DFT results

amorphous InGaZnO4 with a low mass density of 4.75 g cm⁻³, In atom (bonded to 4 O; 2.54 Å from the defect) at interstitial H (charge +1; as a hydroxyl; nearest metals In at 2.5 Å, In at 2.5 Å, Zn at 2.6 Å, In at 2.7 Å and In at 2.7 Å); HSE06 on r²SCAN geometries (remark: such values missed their lab check, which had only other elements; a learned potential made the glass); nuclear quadrupole interaction constant C_Q(¹¹⁵In): -286 MHz